Simulation summary

With r2SCAN+rVV10, we obtain for the reaction Si(SiH3)4(g) → Si(SiH3)3* + SiH3* (dissociative adsorption) at two bonded surface atoms (bare Ge and bare Ge) on otherwise H-covered Ge(110) (1.36 nm² cell) (remark: this method missed its lab check on barriers) an energy barrier measured from the adsorbed state of 0.94 eV, an ETS relative to separated reactants of 0.38 eV, an activation energy for the back reaction of 2.19 eV and an overall barrier height, largest energy difference between any state and a later, higher one of 0.94 eV. With rev-vdW-DF2//r2SCAN+rVV10, we obtain for the reaction O-W(NtBu)2(NMe2)* + H → O-W(NtBu)2* + HNMe2 (ligand's removal by a hydrogen atom; following O-H* + W(NtBu)2(NMe2)2 → O-W(NtBu)2(NMe2)* + HNMe2; the grafted W is bonded to one O of the surface) on (101) surface of α-cristobalite SiO₂ with 4.9 Q³ silanols per nm² (computational cell spanning 1.63 nm^2) (remark: not checked against measurements; the surface has already gained unpaired spins) a reaction barrier with respect to the adsorbed initial state of 0.44 eV. Calculations on the reaction O-H* + Sn(OMe)4 → O-Sn(OMe)3* + MeOH (first ligand exchange) on rutile SnO₂(110), hydroxylated with 4.7 terminal OH/nm² and 4.7 bridging OH/nm² (1.29 nm² simulation cell) with r2SCAN+rVV10 (remark: this method missed its lab check on barriers; a barrierless path may exist; a lower path may exist; other bonds change too; sensitive to the slab's thickness) yield an energy barrier measured from the adsorbed state of 0.49 eV, an ETS relative to separated reactants of -1.50 eV, a barrier for the back reaction of the adsorbed products of 0.02 eV and a maximum uphill energy along the full pathway through desorption, from any state to any later one of 1.20 eV. With RPBE//r2SCAN+rVV10, we obtain for the ligand transfer F* + SiCl4 → Cl* + SiFCl3, which hands Cl to a top Zr atom (originally bonded to 5 F and 3 O; already with 2 Cl in place of as many F) on fluorinated m-ZrO₂(1̄11) with 18.0 F/nm² (in-plane supercell area: 1.33 nm2) (remark: r2SCAN+rVV10 missed its lab check on barriers; a higher saddle may lie on the way; a lower path may exist; the saddle may be that of another motion; the starting surface has a lower form; the surface is metastable, as it has a lower form) an energy barrier from the adsorbed state of 3.36 eV, a transition state energy with respect to the separated reactants of 3.72 eV, an ETS − E_products(ads) of 2.36 eV and an effective activation energy Ea,eff (largest uphill climb from any state to a later one, desorption included) of 3.72 eV. Calculations on the reaction AlCl3(g) + NH2* → NH(AlCl2)* + HCl(g) (exchange with a surface group; the two bonds swap partners) at a surface Al atom on AlN(0001) with co-adsorbed H on surrounding sites (0.75 ML H coverage, H on an adjacent Al, 1.00 nm² surface cell) with HSE06-D3(BJ)//r2SCAN+rVV10 (remark: not checked against measurements; a higher saddle may lie on the way; a lower path may exist; no saddle was found; the surface rearranged as it relaxed) yield a ΔE‡ (from the start of the path) of 3.29 eV. With ωB97M-V//r2SCAN+rVV10, we obtain for the reaction O-H* + O-La(C5H5)2* → (O)2La(C5H5)* + CpH (later ligand exchange; following O-H* + LaCp3 → O-La(C5H5)2* + CpH; the grafted La is bonded to one O and two OH of the surface) on hydroxylated hexagonal La2O3(0001), with 10.0 OH per nm² (1.20 nm² cell) (remark: r2SCAN+rVV10 missed its lab check on barriers) an activation energy of 1.36 eV, a barrier for the back reaction of the adsorbed products of 0.14 eV and a maximum uphill energy along the full pathway through desorption, from any state to any later one of 2.00 eV. With ωB97M-V//r2SCAN+rVV10 with a CCSD(T) cluster correction, we obtain for the reaction SiH3CH3(g) + H* → SiH2CH3* + H2(g) (exchange with a surface group; the two bonds swap partners) at a surface Si atom on H-passivated Si(111) (1.15 nm² simulation cell) (remark: not checked against measurements) an energy barrier measured from the adsorbed state of 2.79 eV, an ETS relative to separated reactants of 2.58 eV, a barrier for the back reaction of the adsorbed products of 2.83 eV and a maximum uphill energy along the full pathway through desorption, from any state to any later one of 2.79 eV. Calculations on the etch step (*N)2(*NH)SiCl + HCl(g) → (*N)(*NH)SiCl2 + *NH (HCl breaking the Si-N back bond (to *N)) on β-Si3N4(0001) with 6.0 Cl and 6.0 NH per nm² (1.50 nm² cell) with HSE06-D3(BJ)//r2SCAN+rVV10 with a ωB97M-V cluster correction (remark: r2SCAN+rVV10 missed its lab check on barriers; a higher saddle may lie on the way; the saddle covers only a later part of the step; the saddle may be that of another motion) yield an activation energy Ea with respect to the adsorbed reactant state of 2.76 eV and a TS energy relative to isolated reactants of 2.61 eV. With HSE06-D3(BJ)//r2SCAN+rVV10, we obtain for the reaction O-H* + AlMe2(OiPr) → O-AlMe(OiPr)* + CH4 (first ligand exchange) on hydroxylated monoclinic HfO2(-111), with 2.3 terminal OH, 2.3 bridging OH and 2.3 H2O per nm² (1.31 nm² cell) (remark: r2SCAN+rVV10 missed its lab check on barriers; other bonds change too) an energy barrier measured from the adsorbed state of 0.67 eV. With RPBE//r2SCAN+rVV10, we obtain for the reaction NH3 → NH2* + H* (dissociative adsorption) on Au(111) clean surface (1.16 nm² simulation cell) (remark: r2SCAN+rVV10 missed its lab check on barriers) an energy barrier measured from the adsorbed state of 2.27 eV, an ETS relative to separated reactants of 2.19 eV and an activation energy for the back reaction of 0.30 eV. Calculations on the etch step PF3(g) → F (on 1 In) + PF2 (on 1 P) (PF3 breaking its P-F bond) on bare InP(110) (1.47 nm² cell) with r2SCAN+rVV10 (remark: not checked against measurements; the saddle may be that of another motion) yield an energy barrier from the adsorbed state of 0.50 eV, a transition state energy with respect to the separated reactants of 0.02 eV, an energy barrier for the back reaction of 0.25 eV and a maximum energy climb along the reaction path, from any state to a later one of 0.50 eV. Calculations on the reaction OMe* + H* → MeOH (ligand's removal by adsorbed hydrogen; following MeOH → OMe* + H*) on Al(111) clean surface (1.10 nm² simulation cell) with rev-vdW-DF2//r2SCAN+rVV10 (remark: not checked against measurements) yield an activation energy of 1.07 eV and a barrier for the back reaction of the adsorbed products of 0.58 eV.